Calculated properties

| Crystal | Symmetry | Case | Method | Remark | Density of states within about 0.4 eV of the Fermi level [states/eV per atom] |
|---|---|---|---|---|---|
| Sc₄MoAl₃ | I4/mmm, no. 139 | Ti_{Sc} center, 12.5% Ti | r2SCAN meta-GGA | doubtful: the average over energy may be far from the value at the Fermi level itself, and can even change the other way | 0.471 |
| Y₂CuGa | P4/mmm, no. 123 | - | BEEF-vdW | - | 0.746 |